Calculated properties

Compound, Space group, Case, Method, Remark, Result
CuNb3O8, P21/c, Mg_Cu defect, r2SCAN with HSE06 band edges, further charges may be stable, unpaired-electron count n_unp at a net charge of +1 0.00; unpaired-electron count n_unp at a net charge of 0 1
AlCu2GaSe4, I-42m, Cu_Ga defect, r2SCAN with HSE06 band edges, further charges may be stable, unpaired-electron count n_unp at a net charge of 0 2; unpaired-electron count n_unp at a net charge of -1 1; unpaired-electron count n_unp at a net charge of -2 0.00
Ge3Mg2O8, C2/m, Mg_i defect, r2SCAN with HSE06 band edges, further charges may be stable, unpaired-electron count n_unp at a net charge of +2 0.00; unpaired-electron count n_unp at a net charge of +1 1
sanbornite (barium disilicate), -, La_Ba defect, r2SCAN with HSE06 band edges, further charges may be stable, unpaired-electron count n_unp at a net charge of +1 0.00; unpaired-electron count n_unp at a net charge of 0 1
FePS, P21/c, H_i defect, r2SCAN with HSE06 band edges, -, unpaired-electron count n_unp at a net charge of +1 0.00; unpaired-electron count n_unp at a net charge of 0 1
O8ScSe2V, P21/c, Si_V defect, r2SCAN with HSE06 band edges, -, unpaired-electron count n_unp at a net charge of +1 0.00; unpaired-electron count n_unp at a net charge of 0 1; unpaired-electron count n_unp at a net charge of -1 0.00
KLaNaNbO5, P4/nmm, V_K defect, r2SCAN with HSE06 band edges, further charges may be stable, unpaired-electron count n_unp at a net charge of 0 1; unpaired-electron count n_unp at a net charge of -1 0.00
Ag3BO3, R-3c, Be on B's site, r2SCAN with HSE06 band edges, further charges may be stable, unpaired-electron count n_unp at a net charge of 0 1; unpaired-electron count n_unp at a net charge of -1 0.00
tetragonal lanthanum orthovanadate, I41/amd, H_i defect, r2SCAN with HSE06 band edges, -, unpaired-electron count n_unp at a net charge of +1 0.00; unpaired-electron count n_unp at a net charge of 0 1
cubic gallium(III) arsenide, -, Ge_As defect, r2SCAN with HSE06 band edges, -, unpaired-electron count n_unp at a net charge of 0 1; unpaired-electron count n_unp at a net charge of -1 0.00
Al2Cu2SeTe3, C2, Cr_Cu defect, r2SCAN+rVV10 with HSE06 band edges, -, unpaired-electron count n_unp at a net charge of +1 4; unpaired-electron count n_unp at a net charge of 0 5
Ba2LiN4Re, P21/m, Mn_Li defect, r2SCAN with HSE06 band edges, further charges may be stable, unpaired-electron count n_unp at a net charge of +3 3; unpaired-electron count n_unp at a net charge of +2 4; unpaired-electron count n_unp at a net charge of +1 5; unpaired-electron count n_unp at a net charge of 0 4
K2SeBr6 (potassium hexabromoselenate(IV)), P4/mnc, "O_Br defect, 4e Wyckoff site, (x, y, z) = (0, 0, 0.24)", r2SCAN+rVV10 with HSE06 band edges, -, unpaired-electron count n_unp at a net charge of +1 0.00; unpaired-electron count n_unp at a net charge of 0 1; unpaired-electron count n_unp at a net charge of -1 0.00
LuGG garnet, -, V_O defect, r2SCAN with HSE06 band edges, further charges may be stable, unpaired-electron count n_unp at a net charge of +2 0.00; unpaired-electron count n_unp at a net charge of +1 1; unpaired-electron count n_unp at a net charge of 0 0.00
Li5NbO5, C2/m, "Li vacancy, site 2a at 0 0 0", r2SCAN with HSE06 band edges, -, unpaired-electron count n_unp at a net charge of +2 1; unpaired-electron count n_unp at a net charge of +1 0.00; unpaired-electron count n_unp at a net charge of 0 1; unpaired-electron count n_unp at a net charge of -1 0.00
CaZrV2O8, I-4m2, Zr vacancy, r2SCAN with HSE06 band edges, further charges may be stable, unpaired-electron count n_unp at a net charge of +2 0.00; unpaired-electron count n_unp at a net charge of +1 1; unpaired-electron count n_unp at a net charge of 0 0.00; unpaired-electron count n_unp at a net charge of -1 1; unpaired-electron count n_unp at a net charge of -3 1; unpaired-electron count n_unp at a net charge of -4 0.00
α-silver gallate, -, Ga_Ag defect, r2SCAN with HSE06 band edges, further charges may be stable, unpaired-electron count n_unp at a net charge of +2 0.00; unpaired-electron count n_unp at a net charge of +1 1; unpaired-electron count n_unp at a net charge of 0 0.00
ZnSeO3 (zinc selenite), Pnma, V_Zn defect, r2SCAN with HSE06 band edges, -, unpaired-electron count n_unp at a net charge of +2 2; unpaired-electron count n_unp at a net charge of -1 1; unpaired-electron count n_unp at a net charge of -2 0.00
cubic diamond (carbon), -, Mo_i defect, r2SCAN with HSE06 band edges, -, unpaired-electron count n_unp at a net charge of +2 0.00; unpaired-electron count n_unp at a net charge of +1 1; unpaired-electron count n_unp at a net charge of 0 0.00; unpaired-electron count n_unp at a net charge of -1 1; unpaired-electron count n_unp at a net charge of -2 0.00
clinopyroxene ZnSiO3, C2/c, "F on O's site, site 8f at 0.12 0.26 0.13", r2SCAN with HSE06 band edges, -, unpaired-electron count n_unp at a net charge of +1 0.00; unpaired-electron count n_unp at a net charge of 0 1; unpaired-electron count n_unp at a net charge of -1 0.00
orthorhombic AIS, -, S_In defect, r2SCAN with HSE06 band edges, further charges may be stable, unpaired-electron count n_unp at a net charge of +1 0.00; unpaired-electron count n_unp at a net charge of 0 1; unpaired-electron count n_unp at a net charge of -1 0.00
cubic scandium(III) oxide, -, Sc_i defect, r2SCAN with HSE06 band edges, -, unpaired-electron count n_unp at a net charge of +3 0.00; unpaired-electron count n_unp at a net charge of +2 1; unpaired-electron count n_unp at a net charge of +1 0.00; unpaired-electron count n_unp at a net charge of 0 1; unpaired-electron count n_unp at a net charge of -1 0.00
MgSeTeZn, R3m, Cr_Mg defect, r2SCAN+rVV10 with HSE06 band edges, -, unpaired-electron count n_unp at a net charge of +1 3; unpaired-electron count n_unp at a net charge of 0 4; unpaired-electron count n_unp at a net charge of -1 5
Ba3ZnPtO6, R-3c, Zn on Pt's site, r2SCAN with HSE06 band edges, further charges may be stable, unpaired-electron count n_unp at a net charge of 0 0.00; unpaired-electron count n_unp at a net charge of -1 1; unpaired-electron count n_unp at a net charge of -2 0.00
BaCu2O2, I41/amd, Cu_Ba defect, r2SCAN with HSE06 band edges, -, unpaired-electron count n_unp at a net charge of 0 1; unpaired-electron count n_unp at a net charge of -1 0.00
AgAlTeSe, I212121, N on Se's site, r2SCAN+rVV10 with HSE06 band edges, -, unpaired-electron count n_unp at a net charge of 0 1; unpaired-electron count n_unp at a net charge of -1 0.00
O6Si2Ti, C2/c, V_Si defect, r2SCAN with HSE06 band edges, -, unpaired-electron count n_unp at a net charge of +2 0.00; unpaired-electron count n_unp at a net charge of +1 1; unpaired-electron count n_unp at a net charge of 0 0.00; unpaired-electron count n_unp at a net charge of -1 1; unpaired-electron count n_unp at a net charge of -2 0.00; unpaired-electron count n_unp at a net charge of -3 1
C17H16N2, P-1, "V_H defect, 2i site at (0.44, 0.54, 0.37)", r2SCAN+rVV10 with HSE06 band edges, -, unpaired-electron count n_unp at a net charge of +1 0.00; unpaired-electron count n_unp at a net charge of 0 1
Ca3OSi, Imma, N_Si defect, r2SCAN with HSE06 band edges, -, unpaired-electron count n_unp at a net charge of +1 0.00; unpaired-electron count n_unp at a net charge of 0 1
AgIn3P2Te2, P-4m2, N on Te's site, r2SCAN+rVV10 with HSE06 band edges, further charges may be stable, unpaired-electron count n_unp at a net charge of 0 1; unpaired-electron count n_unp at a net charge of -1 0.00
BeP4Si2Zn, I-4, V_Be defect, r2SCAN with HSE06 band edges, further charges may be stable, unpaired-electron count n_unp at a net charge of +2 0.00; unpaired-electron count n_unp at a net charge of -1 1; unpaired-electron count n_unp at a net charge of -2 0.00
CsH3Mg, R-3m, "V_H defect, Wyck. 18h, x/a = 0.14, y/b = 0.86, z/c = 0.56", r2SCAN with HSE06 band edges, further charges may be stable, unpaired-electron count n_unp at a net charge of +1 0.00; unpaired-electron count n_unp at a net charge of 0 1